According to optB88-vdW on rev-vdW-DF2 geometries, an ordered monolayer of the alcohol C18H38O (R-OH → RO* + H*, R = octadecyl, H* on a surface anion) on clean Cu₂O(111) surface (packing density 3.23 molecules/nm², 1 per supercell) (remark: not checked against measurements; a non-stoichiometric surface may be more stable; protons moved, so the layer isn't quite the equation's product; includes a rearrangement of the surface) has a monolayer formation energy per molecule from the uncoated substrate and the vapor (negative values favorable) of -3.18 eV.
According to PBEsol ΔSCF on r2SCAN+rVV10 geometries, a surface Ni atom (bonded to H and 4 Si, and to Si of the adsorbate; 0.2 Å above the adsorbate-free surface's top heavy atom) beside intact adsorbed SiH2(NMe2)2 on clean NiSi(010) slab (Miller indices referred to the Pnma cell with b shortest) (adsorbed at an areal density of 0.89/nm²) (remark: its lab check passed, but had no case like this; the thin slab distorts; the surface is metastable, as it has a lower form) has a Ni 2p3/2 core-level shift with respect to the substrate line of -0.04 eV.
At the ωB97M-V/SMD//B3LYP-D4 with no outer waters level, the aqueous half-reaction [Co(OH)3(H2O)3] + H⁺ + e⁻ ⇌ [Co(OH)2(H2O)4] (remark: this method missed its lab check; the method's mean absolute error on like measurements is 0.49 V) shows a standard half-cell reduction potential versus SHE of 1.54 V.
At the transition-state theory on optB88-vdW//r2SCAN+rVV10 level, 1-hexyne adsorbed on amorphous SiO2 with 4.1 OH per nm² (1.45 nm² cell, gas at 10 Pa) (remark: not checked against measurements; one patch of a glass that a learned potential made; the slab has a lower form) shows a lg θeq for molecular adsorption at 250 °C, with no reactions considered of -2.9.
According to HSE06, ZrO₂:Ga (Pca2₁, 6.25% cation-site substitution, 1.56% of O sites vacant for charge balance) (cell and ions relaxed to zero stress, single Zr₃₀Ga₂O₆₃ SQS cell, single-domain state, 1 along the long axis, 3 along P measured from the fluorite phase) (remark: not checked against measurements) has an elastic stiffness constant C44 of 73 GPa, an elastic stiffness constant C55 of 52 GPa and an elastic stiffness constant C66 of 91 GPa.
According to rev-vdW-DF2//r2SCAN+rVV10, the removal of one surface atom as SiH4(g) on H-terminated Si(110) (one H per top Si atom) with 1.6 H per nm² additionally adsorbed (1.25 nm^2 surface supercell) (remark: not checked against measurements; a rebuilt layer, which a real surface needn't reach; an upper bound) has an energy required for removal at the least strongly held site found, any ligands being taken from the surface of 2.20 eV.
According to PBEsol, the (437̄4) TB in WC-type TaN (remark: not checked against measurements; a lower structure may exist) has a separation energy of 3.95 J m-2.
According to r2SCAN-D4//ωB97X-D3(BJ), the gas-phase dissociative electron attachment e⁻ + Ti(NMe2)(OH)3 → Ti(NMe2)(OH)2 + OH⁻ (remark: not checked against measurements) has a 0 K thermochemical limit for the reaction of 3.08 eV.
According to ωB97X-D3(BJ), gaseous Sn(allyl)Me3⁺ (doublet, cation of: (allyl)trimethyltin) has a shortest Sn–C bond length (central atom to ligand) of 2.107 Å, a longest centre–ligand distance r_max(Sn–C) of 3.642 Å, a smallest ∠(C–Sn–C) of 117 °, a ∠(C–Sn–C)_max of 118 °, a smallest C-Sn-allyl angle of 85 degrees and a largest C-Sn-allyl angle of 119 degrees.
According to rev-vdW-DF2, SiFCH₃/TaSi₂(101̄2) (Si-terminated) has a q_ads (Bader) of -0.02 e, a ΔΦ_ads at an area of 1.53 nm² per adsorbate of -0.13 eV and an ω_max of the adsorbate (harmonic) of 3031 1/cm.
According to HSE06, a native B interstitial in c-BN (charge +2, spin 1/2, about C3v symmetry, nucleus: B with 4 N at 1.55 to 1.59 Å, 2.48 Å from the atom with the most spin) (remark: this charge is never the stable one; in a test radical the isotropic part was over 25% off the all-electron value) has an a_iso(¹¹B) of 15.9 MHz and an A_dip(¹¹B) (A∥ = A_iso + 2A_dip) of 1.31 MHz.
At the scalar-relativistic PBE0 level, an isolated pair of neutral Br and Hf atoms (lowest electronic state found, classical scattering by the repulsive part of the potential, by centre-of-mass energy) (remark: not checked against measurements) shows a transport cross section at 100 eV of 4.93 Å², a transport cross section at 300 eV of 3.11 Å², a transport cross section at 1000 eV of 1.73 Å² and a transport cross section at 3000 eV of 0.968 Å².
At the scalar-relativistic r2SCAN level, an isolated pair of neutral Li and Ir atoms (lowest electronic state found) shows an E(HOMO) at a distance of 0.125 Å of -6.60 eV, an E(HOMO) at a distance of 0.15 Å of -6.60 eV, an E(HOMO) at a distance of 0.2 Å of -6.65 eV, an E(HOMO) at a distance of 0.25 Å of -6.76 eV, an E(HOMO) at a distance of 0.3 Å of -6.91 eV and an E(HOMO) at a distance of 0.35 Å of -7.05 eV.
According to LAK on r2SCAN geometries, a Ga atom (bonded to 4 O at 1.84 to 1.87 Å) in amorphous Ga2O3 (defect-free, quenched sample 1) (remark: such values missed their lab check; a learned potential made the glass; the sign means little, as η is near 1) has a ⁷¹Ga QCC (C_Q) of 13.1 MHz.
According to ωB97M-V//ωB97X-D3(BJ), the gas-phase dissociative ionization e⁻ + GeMeCl → GeCl⁺ + CH3 + 2 e⁻ (remark: not checked against measurements) has a 0 K thermochemical limit for the reaction of 10.02 eV.
According to HSE06 (partly with r2SCAN force constants) + T-matrix and Boltzmann transport, Ga on Si's site in beta-Si3N4 (P63/m) (charge -1, no free-carrier scattering, 1e20 defects/cm³) (remark: the same calculation in r2SCAN missed its lab check on dopants that give free carriers; the defect's scattering is probably a little low; this method makes the pure crystal's conductivity far too high) has an avg. phonon-defect relaxation rate 1/τ_def (f = 2 THz) of 0.66 ns⁻¹, an avg. phonon-defect relaxation rate 1/τ_def (f = 3 THz) of 10 ns⁻¹, an avg. phonon-defect relaxation rate 1/τ_def (f = 4 THz) of 35 ns⁻¹, an avg. phonon-defect relaxation rate 1/τ_def (f = 6 THz) of 190 ns⁻¹, an avg. phonon-defect relaxation rate 1/τ_def (f = 8 THz) of 130 ns⁻¹ and an avg. phonon-defect relaxation rate 1/τ_def (f = 12 THz) of 110 ns⁻¹.
According to RPBE on rescaled rev-vdW-DF2 geometries, F in place of one N atom in the top plane of the TiN(100) surface (fluorine relaxes away from the ideal site) (remark: the same calculation in rev-vdW-DF2 missed its lab check on pure metals) has a substitution energy (F taken from gaseous HF minus ½ H2, N returned to gaseous NH3 minus 3/2 H2) of 0.01 eV and an energy of segregation from the corresponding site 4.3 Å deep to this site (negative if favorable) of -1.42 eV.
At the r2SCAN+rVV10//rev-vdW-DF2 level, the dissociation of adsorbed Hf(N(CH₃)₂)4 into adsorbed Hf(N(CH₃)₂)3 and N(CH₃)₂ on Hf/N-terminated HfN(100) (remark: the same calculation in rev-vdW-DF2 missed its lab check; the program warned about an electronic state) shows a reaction barrier measured from the adsorbed reactant of 0.58 eV and an ETS − E(gas-phase reactant) of -3.24 eV.
According to PBEsol, Ca₅Pt₃ (#140) (r2SCAN-relaxed structure) has an areal ballistic conductance for transport normal to the (001) plane of 0.252 ×10¹⁵ S/m², an areal ballistic conductance for transport normal to the (100) plane of 0.205 ×10¹⁵ S/m², an areal ballistic conductance for transport normal to the (110) plane of 0.207 ×10¹⁵ S/m², an areal ballistic conductance for transport normal to the (101) plane of 0.239 ×10¹⁵ S/m² and an areal ballistic conductance for transport normal to the (111) plane of 0.231 ×10¹⁵ S/m².
At the DLPNO-CCSD(T)/CBS//B3LYP-D4 plus ωB97M-V/SMD solvation level, the aqueous oxidation of the Si-Si bond of SiH2-SiH2 in the ring SiH2(SiH2)3 (a cluster model of amorphous silicon) by HO2⁻ (3 further explicit waters, etchant at 1 mol/L, an alternative to the lowest path found, multistep oxidation) (remark: this method missed its lab check) shows a free energy of activation ΔG_act (25 °C, max. rise from reactants or any prior minimum) of 28.4 kJ mol⁻¹.
According to r2SCAN ΔSCF, a Hf atom (bonded to 6 O at 2.04 to 2.36 Å and 1 Pt at 2.73 Å; 2.5 Å into the monoclinic HfO2(010) from the electrode's outer plane) in a stack of monoclinic HfO2(010) between Pt(111) electrodes (remark: atoms' shifts narrowly missed their lab check; one small model of the interface; the shift's zero is unsure by a few tenths of an eV; the frozen core made Hf's shifts 21% too large in test molecules) has a Hf 4f XPS chemical shift referenced to the average binding energy of sites 3 to 5.5 Å from the metal in monoclinic HfO₂(010) of -0.35 eV.
At the r2SCAN+rVV10 level, Cl2 adsorbed on amorphous HfO2 with 6.7 OH per nm² (coverage 0.84 per nm², intact) (remark: one small patch, and a learned potential made the glass) shows an adsorbate net charge from Bader analysis of -0.20 e and an E_vac(after adsorption) − E_vac(before adsorption) of 0.45 eV.
At the PBEsol level, wurtzite-type Al₀.₆₇Sc₀.₃₃N with zinc substituted on 2.08% and hafnium on 2.08% of the cation sites (zero pressure, one Al₃₀Sc₁₆HfZnN₄₈ SQS) (remark: not checked against measurements) shows an a lattice parameter of 3.284 Å and a lattice parameter c of 4.973 Å.
At the r2SCAN+rVV10 level, a free-standing (110) film of 10 cation layers cut from zinc blende (F-43m) GaN (indexed with a = 4.5 Å, b = 4.5 Å, c = 4.5 Å, no adsorbates) (remark: not checked against measurements) shows an average bond length of 3-fold coordinated surface N of 1.88 Å and an average Bader charge on surface N atoms bonded to 3 cations of -1.52 e.
At the r2SCAN+rVV10 level, the reaction SnCl4(g) + H* → SnCl3* + HCl(g) (exchange with a surface group; the two bonds swap partners) at a surface Ge atom next to Ge on H-passivated Si(001)-(2×1) (periodic surface cell, 2.36 nm²) (remark: not checked against measurements; other bonds change too) shows an energy change on going from the separated reactants to the separated products of -0.49 eV, a pre-desorption reaction energy, from separated reactants to adsorbed products of -0.77 eV and a desorption energy of the volatile product of 0.28 eV.
At the ωB97M-V//ωB97X-D3(BJ) level, gaseous IrCl(NH2)⁻ (triplet, anion of: amidochloroiridium) (remark: the singlet is spin-contaminated, so the true gap may differ much) shows an Eel(S = 0) − Eel(S = 1) of 0.24 eV.
According to rev-vdW-DF2, Al(CH₃)₂Cl(ads) on Mo(111) (remark: this method missed its lab check on binding energies) has a Gibbs adsorption energy within the harmonic approximation at 200 °C and 10 Pa of -1.86 eV, a Gibbs adsorption energy within the harmonic approximation at 300 °C and 10 Pa of -1.57 eV and a Gibbs adsorption energy within the harmonic approximation at 400 °C and 10 Pa of -1.28 eV.
According to PBE0-D3(BJ), gaseous RhBr (remark: spin-orbit coupling is treated only roughly) has an energy of the broken-symmetry singlet relative to the triplet of 30.0 kJ mol⁻¹.
At the r2SCAN+rVV10 level, one NO molecule in Si₄O₅N₂ with an amorphous structure (migration bottleneck of one amorphous cell, 7 Si, 2 N and 5 O in the ring, nearest atom of the unperturbed glass 1.81 Å from the centre, shortest contact N···O = 2.17 Å) (remark: not checked against measurements; a learned potential made the glass; the search can miss sites where the gas takes an electron or reacts) shows an overall permeation barrier along the optimal minimum-energy path (MEP) through the glass, referenced to the isolated gas species of 2.05 eV, a migration energy Em (deepest site to the peak of the lowest-barrier path across the glass) of 2.38 eV and a zero-point contribution to the permeation barrier of 0.07 eV.
According to PBEsol, rutile-type TiO₂ with 2 substitutional B on the Ti sublattice and 1 vacancy on the O sublattice per 12-formula-unit cell (lowest-energy arrangement identified, zero stress, space group P1, ideal rutile cell setting with a ≤ b) (remark: the same calculation in r2SCAN+rVV10 missed its lab check; the rutile cell is partly reconstructed; the rutile cell can't hold a distortion that may lower it; the cell is polar, so this may be a frozen ferroelectric's response; undoped rutile TiO2 comes out much too soft) has a soft-mode frequency ωs in the a direction of 125 1/cm, a b-axis soft-mode frequency of 81 1/cm, a soft-mode frequency ωs in the c direction of 94 1/cm, a soft-mode fraction of the ionic dielectric constant along a of 0.15, a proportion of the ionic dielectric response along b arising from the soft phonon of 0.28 and a relative contribution of the soft mode to the lattice dielectric constant along c of 0.16.
According to rev-vdW-DF2, a 4-layer stack of WS2 in AbA BcB CaC AcA stacking (sites lettered from the bottom, anions in capitals) (remark: not checked against measurements) has a valence band edge referenced to the upper vacuum level of -5.415 eV and an energy of the conduction band bottom with the top-side vacuum level set to zero of -4.302 eV.
At the B3LYP-D4/C-PCM with no outer waters level, [VO(OH)(H₂O)₄]⁺(aq) (distorted Oh, 2S+1 = 2) shows a V–oxo bond length of 1.595 Å, a V–OH bond length of 1.867 Å, a r_min(V–O_water) of 2.069 Å and a length of the longest vanadium–water bond of 2.345 Å.